Formula  Case  Method  Remark  Change in adsorption energy relative to the clean surface (positive = weaker binding) [eV]
SiH3SiHSiH3 adsorbed on Si-terminated IrSi(011) (axes b < a < c) precovered with 4.4 PF3 per nm²  1.57 nm² cell  RPBE//rev-vdW-DF2  the same calculation in rev-vdW-DF2 missed its lab check on clean surfaces; an adsorbate has partly split; an adsorbed state may be short-lived  2.38
atomic H adsorbed on Si-terminated CoSi2(111) precovered with 3.4 acac per nm²  1.49 nm² cell, acac: acetylacetonate  RPBE//rev-vdW-DF2  the same calculation in rev-vdW-DF2 missed its lab check on clean surfaces; the surface itself rearranges; the layer rearranges into a lower form than its reference; the clean surface's cell may differ in width  0.19
Ru(CO)5 on Ru(0001) with 7.5 preadsorbed H atoms per nm²  simulation cell of 1.59 nm² in the surface plane  optB88-vdW//rev-vdW-DF2  the same calculation in rev-vdW-DF2 missed its lab check on clean surfaces; a ligand is bound by another atom than usual; it may split as it lands; an adsorbed state may be short-lived  0.21
TiCpCl3 adsorbed on Si-terminated C54-TiSi2(111) precovered with 3.3 (Cp) per nm²  simulation cell of 1.82 nm² in the surface plane  optB88-vdW//rev-vdW-DF2  the same calculation in rev-vdW-DF2 missed its lab check on clean surfaces; the clean surface's cell may differ in width  -0.14